DFT-PBEsol run on orthorhombic perovskite potassium niobate, under +1.5% shear between [001] and [100] (remark: doubtful) finished: hole effective mass m_h* harmonically averaged over directions = 1.589 m0
r2SCAN+D3(BJ) run on MnPdO4 (C2/m) (remark: doubtful) finished: hole effective mass m_h* harmonically averaged over directions = 2.709 m0
SCAN run on PbTaNO2 (P4/mmm) finished: hole effective mass m_h* harmonically averaged over directions = 0.317 m0
EV93 run on carbon dioxide phase III, under an applied pressure of 0.5 GPa finished: hole effective mass m_h* harmonically averaged over directions = 3.129 m0
rMS-RPBEl run on half-Heusler VCoGe finished: hole effective mass m_h* harmonically averaged over directions = 1.386 m0, total energy with respect to the P4/nmm structure = -362.4 meV atom⁻¹
DFT (r2SCAN) run on HfGeSi2O8 (P3), under biaxial strain of -1.6% in the (0001) plane finished: hole effective mass m_h* harmonically averaged over directions = 2.415 m0, E_strain = 1.782 meV atom⁻¹, mean in-plane stress σ_∥ (positive = tensile) = -0.713 GPa
HLE17 run on BiNSe2F6 (Cmmm) (remark: doubtful) finished: hole effective mass m_h* harmonically averaged over directions = 1.072 m0
vdW-DF-cx run on MgGeN2 (magnesium germanium nitride) (Cm) (remark: doubtful) finished: hole effective mass m_h* harmonically averaged over directions = 1.346 m0
r2SCAN+rVV10 run on C5FeO5 (C2/c), under an applied pressure of 6 GPa (remark: doubtful) finished: hole effective mass m_h* harmonically averaged over directions = 5.357 m0
vdW-DF run on SnS2 (tin disulfide) (R-3m), under biaxial strain of +1.5% in the (10-10) plane (remark: doubtful) finished: hole effective mass m_h* harmonically averaged over directions = 1.261 m0
DFT (LDA) run on CuNbO3 (R-3) (remark: doubtful) finished: hole effective mass m_h* harmonically averaged over directions = 4.436 m0
DFT (r2SCAN) run on MgCdZn4O6 (Cm) finished: hole effective mass m_h* harmonically averaged over directions = 0.665 m0
GAM run on Ga2AlN2P (Imm2) finished: hole effective mass m_h* harmonically averaged over directions = 0.521 m0, modulus of rigidity (Hill average) = 81.51 GPa, Hill Young's modulus E_H = 198.9 GPa, optical transition energy (median) = 5.822 eV, Voigt-Reuss-Hill Poisson ratio ν_VRH = 0.220
DFT-PBEsol run on Cs6TeSO8F2 (F-43m), +1.5% biaxial strain in the (111) plane (remark: doubtful) finished: hole effective mass m_h* harmonically averaged over directions = 3.725 m0
DFT-PBEsol run on CaTl2I4 (C2/m) finished: hole effective mass m_h* harmonically averaged over directions = 1.672 m0, modulus of rigidity (Hill average) = 6.98 GPa, Hill Young's modulus E_H = 17.55 GPa, Voigt-Reuss-Hill Poisson ratio ν_VRH = 0.258, polycrystalline P-wave velocity = 1.937 km s⁻¹
DFT (LDA) run on LiBrF6 (R-3m) finished: hole effective mass m_h* harmonically averaged over directions = 3.284 m0, C11 = 66.06 GPa, C12 = 29.38 GPa, C13 = 15.53 GPa, C33 = 80.26 GPa